Formula  Case  Theory  Remark  Zn 2p core-level binding energy shift relative to the Zn average in the defect-free film [eV]
a-InGaZnO4  Zn atom (neighbours O at 1.94, 1.96 and 2.01 Å; H at 1.62 Å; nearest metal Zn at 2.99 Å; 1.62 Å from the defect) at interstitial H (charge -1; as H on metal; nearest metals Zn at 1.6 Å, Zn at 1.8 Å, Ga at 2.6 Å, Zn at 2.7 Å and In at 3.2 Å)  HSE06 ΔSCF on r²SCAN geometries  not checked against measurements; a learned potential made the glass; usually not the lowest form at this charge; without the cell's charged background, about 0.2 eV higher per unit of positive charge  -0.54